[HSE06 with spin-orbit coupling where it matters, at 300 K] YAlN2 (space group Pmc21): electron density-of-states effective mass (HSE06) = 0.34 m0
[HSE06 with spin-orbit coupling where it matters, at 300 K] Zn2AlO2N (space group Cmc2_1): electron density-of-states effective mass (HSE06) = 0.29 m0
[HSE06 with spin-orbit coupling where it matters, at 300 K] MgCd2O3 (space group P-3m1): electron density-of-states effective mass (HSE06) = 0.23 m0
[HSE06 with spin-orbit coupling where it matters, at 300 K] Ag2ZnSiS4 (space group Pc), carriers: electrons: electron density-of-states effective mass (HSE06) = 0.23 m0
[HSE06 with spin-orbit coupling where it matters, at 300 K] CaCdO2 (space group R-3m): electron density-of-states effective mass (HSE06) = 0.31 m0
[HSE06 with spin-orbit coupling where it matters, at 300 K] MgZnSnO4 (space group Imma): electron density-of-states effective mass (HSE06) = 0.29 m0
[HSE06 with spin-orbit coupling where it matters, at 300 K] moissanite-6H (SiC): electron density-of-states effective mass (HSE06) = 1.81 m0
[HSE06 with spin-orbit coupling where it matters, at 300 K] Pr2TeO6 (space group P2_12_12_1) (remark: without spin-orbit coupling): electron density-of-states effective mass (HSE06) = 0.56 m0
[HSE06 with spin-orbit coupling where it matters, at 300 K] GaGeO3 (space group R-3): electron density-of-states effective mass (HSE06) = 0.73 m0
[HSE06 with spin-orbit coupling where it matters, at 300 K] Cd2BeO3 (space group Cmc21): electron density-of-states effective mass (HSE06) = 0.29 m0
[HSE06 with spin-orbit coupling where it matters, at 300 K] Ba8Ti3Nb4O24 (space group P-3m1), carriers: electrons: electron density-of-states effective mass (HSE06) = 1.60 m0
[HSE06 with spin-orbit coupling where it matters, at 300 K] LaTaON2 (space group Fmmm): electron density-of-states effective mass (HSE06) = 1.08 m0